Simulation summary

1. low-density amorphous InGaZnO₄ (5.53 g/cm³), O atom (bonded to 2 In and 2 Zn; 3.93 Å from the defect) at interstitial H (charge +1; as a hydroxyl; nearest metals Zn at 2.5 Å, In at 2.6 Å, In at 2.6 Å, In at 2.7 Å and Ga at 2.9 Å): r2SCAN (remark: such values missed their lab check; a learned potential made the glass) quadrupole coupling C_Q of ¹⁷O -1.75 MHz, field-gradient asymmetry η 0.82